Calculated properties

- Cu2 Rh1 (Cmcm), on the lattice of NiCu2: r²SCAN+rVV10 near-Fermi-level density of states (DOS, window half-width ≈ 0.2 eV) 0.912 states/eV per atom
- Cd1 Cs4 Sn2 Zn1 (C2/m): TPSSh computed band-gap energy 0.87 eV